First-principles data

Q: What does r2SCAN+rVV10, harmonic give for palladium dibromide (PdBr2) [R-3m]?
A: The softest optical mode frequency at the Γ point (r2SCAN, negative for an unstable mode) is 111 cm^-1, the frequency of the top phonon branch at Γ at the r2SCAN level, ignoring LO-TO splitting is 176 cm^-1, the lowest cell-doubling phonon frequency (r2SCAN, negative if imaginary) is 22 cm^-1, the r2SCAN most negative phonon frequency (0 if no imaginary modes) is 0 cm^-1, the highest r2SCAN phonon frequency is 183 cm^-1 and the centre of gravity of the r²SCAN vibrational density of states is 123 cm^-1.

Task: estimate the harmonic phonons (r2SCAN, with PBEsol's Born charges) result for Cs2KOsO6 [Fmm2].
Answer: softest optical mode frequency at the Γ point (r2SCAN, negative for an unstable mode) 63 cm^-1, frequency of the top phonon branch at Γ at the r2SCAN level, ignoring LO-TO splitting 851 cm^-1, lowest cell-doubling phonon frequency (r2SCAN, negative if imaginary) 44 cm^-1, r2SCAN most negative phonon frequency (0 if no imaginary modes) 0 cm^-1, highest r2SCAN phonon frequency 858 cm^-1 and centre of gravity of the r²SCAN vibrational density of states 279 cm^-1

Task: estimate the r2SCAN, harmonic result for F6LuNaTl2 [Fm-3m].
Answer: softest optical mode frequency at the Γ point (r2SCAN, negative for an unstable mode) -55 cm^-1, frequency of the top phonon branch at Γ at the r2SCAN level, ignoring LO-TO splitting 508 cm^-1, lowest cell-doubling phonon frequency (r2SCAN, negative if imaginary) -46 cm^-1, r2SCAN most negative phonon frequency (0 if no imaginary modes) -55 cm^-1 and highest r2SCAN phonon frequency 508 cm^-1

Task: estimate the r2SCAN, harmonic result for Ca2K3La3S8 [R-3m] (element: Ca).
Answer: softest optical mode frequency at the Γ point (r2SCAN, negative for an unstable mode) 73 cm^-1, frequency of the top phonon branch at Γ at the r2SCAN level, ignoring LO-TO splitting 272 cm^-1, lowest cell-doubling phonon frequency (r2SCAN, negative if imaginary) 53 cm^-1, r2SCAN most negative phonon frequency (0 if no imaginary modes) 0 cm^-1, highest r2SCAN phonon frequency 303 cm^-1 and centre of gravity of the r²SCAN vibrational density of states 162 cm^-1

Task: estimate the r2SCAN, harmonic result for Au2InSn3 [Pn-3m].
Answer: softest optical mode frequency at the Γ point (r2SCAN, negative for an unstable mode) 26 cm^-1, frequency of the top phonon branch at Γ at the r2SCAN level, ignoring LO-TO splitting 142 cm^-1, lowest cell-doubling phonon frequency (r2SCAN, negative if imaginary) 22 cm^-1, r2SCAN most negative phonon frequency (0 if no imaginary modes) 0 cm^-1, highest r2SCAN phonon frequency 142 cm^-1 and centre of gravity of the r²SCAN vibrational density of states 85 cm^-1

Q: What does r2SCAN+rVV10, harmonic give for Rb2ThBr6 [I4/m]?
A: The softest optical mode frequency at the Γ point (r2SCAN, negative for an unstable mode) is 19 cm^-1, the frequency of the top phonon branch at Γ at the r2SCAN level, ignoring LO-TO splitting is 191 cm^-1, the lowest cell-doubling phonon frequency (r2SCAN, negative if imaginary) is 9 cm^-1, the r2SCAN most negative phonon frequency (0 if no imaginary modes) is 0 cm^-1, the highest r2SCAN phonon frequency is 211 cm^-1 and the centre of gravity of the r²SCAN vibrational density of states is 84 cm^-1.

Q: What does r2SCAN, harmonic give for LiMgTe2Tl [P42/mmc] (element: Tl)?
A: The softest optical mode frequency at the Γ point (r2SCAN, negative for an unstable mode) is -18 cm^-1, the frequency of the top phonon branch at Γ at the r2SCAN level, ignoring LO-TO splitting is 329 cm^-1, the lowest cell-doubling phonon frequency (r2SCAN, negative if imaginary) is -18 cm^-1, the r2SCAN most negative phonon frequency (0 if no imaginary modes) is -18 cm^-1 and the highest r2SCAN phonon frequency is 364 cm^-1.

Task: estimate the r2SCAN+rVV10, harmonic result for gallium(II) selenide (GaSe) [C2/m].
Answer: softest optical mode frequency at the Γ point (r2SCAN, negative for an unstable mode) 54 cm^-1, frequency of the top phonon branch at Γ at the r2SCAN level, ignoring LO-TO splitting 313 cm^-1, lowest cell-doubling phonon frequency (r2SCAN, negative if imaginary) 5 cm^-1, r2SCAN most negative phonon frequency (0 if no imaginary modes) 0 cm^-1, highest r2SCAN phonon frequency 314 cm^-1 and centre of gravity of the r²SCAN vibrational density of states 162 cm^-1
Measurements on GaSe (ε, P-6m2) find a highest zone-centre phonon of 307.8 cm⁻¹ (298 K, A1' mode, Raman).

Task: estimate the r2SCAN, harmonic result for BaGaSn [P-6m2].
Answer: softest optical mode frequency at the Γ point (r2SCAN, negative for an unstable mode) 62 cm^-1, frequency of the top phonon branch at Γ at the r2SCAN level, ignoring LO-TO splitting 196 cm^-1, lowest cell-doubling phonon frequency (r2SCAN, negative if imaginary) 34 cm^-1, r2SCAN most negative phonon frequency (0 if no imaginary modes) 0 cm^-1, highest r2SCAN phonon frequency 196 cm^-1 and centre of gravity of the r²SCAN vibrational density of states 103 cm^-1

Q: What does r2SCAN+rVV10, harmonic give for alpha-N2SZr2 (element: N)?
A: The softest optical mode frequency at the Γ point (r2SCAN, negative for an unstable mode) is 164 cm^-1, the frequency of the top phonon branch at Γ at the r2SCAN level, ignoring LO-TO splitting is 594 cm^-1, the lowest cell-doubling phonon frequency (r2SCAN, negative if imaginary) is 81 cm^-1, the r2SCAN most negative phonon frequency (0 if no imaginary modes) is 0 cm^-1, the highest r2SCAN phonon frequency is 709 cm^-1 and the centre of gravity of the r²SCAN vibrational density of states is 348 cm^-1.

Task: estimate the r2SCAN+rVV10, harmonic result for CdFr2Po4Sn [C2].
Answer: softest optical mode frequency at the Γ point (r2SCAN, negative for an unstable mode) 17 cm^-1, frequency of the top phonon branch at Γ at the r2SCAN level, ignoring LO-TO splitting 167 cm^-1, lowest cell-doubling phonon frequency (r2SCAN, negative if imaginary) 7 cm^-1, r2SCAN most negative phonon frequency (0 if no imaginary modes) 0 cm^-1, highest r2SCAN phonon frequency 170 cm^-1 and centre of gravity of the r²SCAN vibrational density of states 67 cm^-1

Task: estimate the r2SCAN, harmonic result for BaCu2O2 [C222].
Answer: softest optical mode frequency at the Γ point (r2SCAN, negative for an unstable mode) 29 cm^-1, frequency of the top phonon branch at Γ at the r2SCAN level, ignoring LO-TO splitting 613 cm^-1, lowest cell-doubling phonon frequency (r2SCAN, negative if imaginary) -6 cm^-1 and highest r2SCAN phonon frequency 658 cm^-1

Q: What does r2SCAN, harmonic give for magnesium dichloride (MgCl2) [Pa-3]?
A: The softest optical mode frequency at the Γ point (r2SCAN, negative for an unstable mode) is 93 cm^-1, the frequency of the top phonon branch at Γ at the r2SCAN level, ignoring LO-TO splitting is 295 cm^-1, the lowest cell-doubling phonon frequency (r2SCAN, negative if imaginary) is 69 cm^-1, the r2SCAN most negative phonon frequency (0 if no imaginary modes) is 0 cm^-1, the highest r2SCAN phonon frequency is 357 cm^-1 and the centre of gravity of the r²SCAN vibrational density of states is 188 cm^-1.

Q: What does r2SCAN+rVV10, harmonic give for palladium dichloride (PdCl2) [Imma]?
A: The softest optical mode frequency at the Γ point (r2SCAN, negative for an unstable mode) is 17 cm^-1, the frequency of the top phonon branch at Γ at the r2SCAN level, ignoring LO-TO splitting is 343 cm^-1, the lowest cell-doubling phonon frequency (r2SCAN, negative if imaginary) is 9 cm^-1, the r2SCAN most negative phonon frequency (0 if no imaginary modes) is 0 cm^-1, the highest r2SCAN phonon frequency is 348 cm^-1 and the centre of gravity of the r²SCAN vibrational density of states is 193 cm^-1.

Q: What does r2SCAN+rVV10, harmonic give for Cs3Zn4Sb5O18 [P321] (element: Cs)?
A: The softest optical mode frequency at the Γ point (r2SCAN, negative for an unstable mode) is 31 cm^-1, the frequency of the top phonon branch at Γ at the r2SCAN level, ignoring LO-TO splitting is 681 cm^-1, the lowest cell-doubling phonon frequency (r2SCAN, negative if imaginary) is 19 cm^-1, the r2SCAN most negative phonon frequency (0 if no imaginary modes) is 0 cm^-1, the highest r2SCAN phonon frequency is 690 cm^-1 and the centre of gravity of the r²SCAN vibrational density of states is 337 cm^-1.

Q: What does r2SCAN+rVV10, harmonic give for Cl2Mg5N2Te [I4/mmm]?
A: The softest optical mode frequency at the Γ point (r2SCAN, negative for an unstable mode) is 95 cm^-1, the frequency of the top phonon branch at Γ at the r2SCAN level, ignoring LO-TO splitting is 546 cm^-1, the lowest cell-doubling phonon frequency (r2SCAN, negative if imaginary) is 28 cm^-1, the r2SCAN most negative phonon frequency (0 if no imaginary modes) is 0 cm^-1, the highest r2SCAN phonon frequency is 627 cm^-1 and the centre of gravity of the r²SCAN vibrational density of states is 270 cm^-1.

Task: estimate the r2SCAN, harmonic result for CaYAlO4 [P4/nmm].
Answer: softest optical mode frequency at the Γ point (r2SCAN, negative for an unstable mode) 91 cm^-1, frequency of the top phonon branch at Γ at the r2SCAN level, ignoring LO-TO splitting 804 cm^-1, lowest cell-doubling phonon frequency (r2SCAN, negative if imaginary) -89 cm^-1, r2SCAN most negative phonon frequency (0 if no imaginary modes) -89 cm^-1 and highest r2SCAN phonon frequency 868 cm^-1

Task: estimate the r2SCAN, harmonic result for NaS2Tl [I4/mcm] (element: Na).
Answer: softest optical mode frequency at the Γ point (r2SCAN, negative for an unstable mode) 21 cm^-1, frequency of the top phonon branch at Γ at the r2SCAN level, ignoring LO-TO splitting 316 cm^-1, lowest cell-doubling phonon frequency (r2SCAN, negative if imaginary) 15 cm^-1, r2SCAN most negative phonon frequency (0 if no imaginary modes) 0 cm^-1, highest r2SCAN phonon frequency 316 cm^-1 and centre of gravity of the r²SCAN vibrational density of states 143 cm^-1

Task: estimate the r2SCAN, harmonic result for LaSe2Tl [R-3m] (element: Tl).
Answer: softest optical mode frequency at the Γ point (r2SCAN, negative for an unstable mode) 40 cm^-1, frequency of the top phonon branch at Γ at the r2SCAN level, ignoring LO-TO splitting 153 cm^-1, lowest cell-doubling phonon frequency (r2SCAN, negative if imaginary) 30 cm^-1, r2SCAN most negative phonon frequency (0 if no imaginary modes) 0 cm^-1, highest r2SCAN phonon frequency 188 cm^-1 and centre of gravity of the r²SCAN vibrational density of states 93 cm^-1

Q: What does r2SCAN+rVV10, harmonic give for AsPdRh [P4/nmm]?
A: The softest optical mode frequency at the Γ point (r2SCAN, negative for an unstable mode) is 56 cm^-1, the frequency of the top phonon branch at Γ at the r2SCAN level, ignoring LO-TO splitting is 295 cm^-1, the lowest cell-doubling phonon frequency (r2SCAN, negative if imaginary) is 22 cm^-1, the r2SCAN most negative phonon frequency (0 if no imaginary modes) is 0 cm^-1, the highest r2SCAN phonon frequency is 309 cm^-1 and the centre of gravity of the r²SCAN vibrational density of states is 156 cm^-1.

Task: estimate the r2SCAN+rVV10, harmonic result for rhodium(III) oxide hydroxide (RhO(OH)) [Pmn21].
Answer: softest optical mode frequency at the Γ point (r2SCAN, negative for an unstable mode) 207 cm^-1, frequency of the top phonon branch at Γ at the r2SCAN level, ignoring LO-TO splitting 1698 cm^-1, lowest cell-doubling phonon frequency (r2SCAN, negative if imaginary) 129 cm^-1, r2SCAN most negative phonon frequency (0 if no imaginary modes) 0 cm^-1, highest r2SCAN phonon frequency 1890 cm^-1 and centre of gravity of the r²SCAN vibrational density of states 696 cm^-1

Task: estimate the r2SCAN, harmonic result for silver bismuth disulfide (AgBiS2) [Fd-3m] (element: Ag).
Answer: softest optical mode frequency at the Γ point (r2SCAN, negative for an unstable mode) 40 cm^-1, frequency of the top phonon branch at Γ at the r2SCAN level, ignoring LO-TO splitting 251 cm^-1, lowest cell-doubling phonon frequency (r2SCAN, negative if imaginary) -27 cm^-1, r2SCAN most negative phonon frequency (0 if no imaginary modes) -27 cm^-1 and highest r2SCAN phonon frequency 251 cm^-1

Q: What does r2SCAN, harmonic give for LaPtIn4 [Cmcm]?
A: The softest optical mode frequency at the Γ point (r2SCAN, negative for an unstable mode) is 43 cm^-1, the frequency of the top phonon branch at Γ at the r2SCAN level, ignoring LO-TO splitting is 186 cm^-1, the lowest cell-doubling phonon frequency (r2SCAN, negative if imaginary) is 26 cm^-1, the r2SCAN most negative phonon frequency (0 if no imaginary modes) is 0 cm^-1, the highest r2SCAN phonon frequency is 187 cm^-1 and the centre of gravity of the r²SCAN vibrational density of states is 101 cm^-1.

Q: What does r2SCAN+rVV10, harmonic give for CoO(OH)·H2O [Cm]?
A: The softest optical mode frequency at the Γ point (r2SCAN, negative for an unstable mode) is -80 cm^-1, the frequency of the top phonon branch at Γ at the r2SCAN level, ignoring LO-TO splitting is 3626 cm^-1, the lowest cell-doubling phonon frequency (r2SCAN, negative if imaginary) is -399 cm^-1, the r2SCAN most negative phonon frequency (0 if no imaginary modes) is -399 cm^-1 and the highest r2SCAN phonon frequency is 3712 cm^-1.